Crystal & Space group & System & observed & Theory & Remark & Surface energy per unit area [J m⁻²] \\
\hline
pseudocubic Si3P4 & P-43m & (100) surface & - & DFT (r2SCAN) & - & 0.8 \\
(011̄5)-oriented ScTi₂N₂ surface & R3̄m, No. 166 & - & - & DFT (r2SCAN) & - & 1.6 \\
(1 1 3)-oriented LuIr₂Ge₂ surface & P4/nmm, No. 129 & - & - & DFT (r2SCAN) & - & 1.5 \\
(0 1 0)-oriented Sr₆Hf₄Ti₅O₂₄ surface & Cm, No. 8 & - & - & DFT (r2SCAN) & - & 1.1 \\
(202̄3)-oriented ScAuGe surface & P6₃mc, No. 186 & - & - & DFT (r2SCAN) & - & 1.4 \\
Ba3Cu4P2 & P-3m1 & (10-13) surface & - & r²SCAN+rVV10 & - & 0.8 \\
(3 3 1)-oriented SrCaNi₄ surface & F4̄3m, No. 216 & - & - & DFT (r2SCAN) & - & 1.0 \\
sodium bromide (NaBr) & F4̄3m, No. 216 & (3 3 1)-oriented surface & NaBr (Fm-3m): surface energy = 0.178 J/m² ((001) face, extrapolated to 0 K, cleavage or contact angle) & r²SCAN+rVV10 & - & 0.3 \\
(0 1 3)-oriented K₂CuVSe₄ surface & Fddd, No. 70 & - & - & DFT (r2SCAN) & - & 0.2 \\
(1 0 3)-oriented LiAlGe₂P₄ surface & I4̄, No. 82 & - & - & DFT (r2SCAN) & may be polar & 0.8 \\
HfGe2 & Cmcm & (131) surface & - & DFT (r2SCAN) & - & 1.2 \\
SnGe25Si14 & P-4 & (130) surface & - & DFT (r2SCAN) & may be polar & 1.3 \\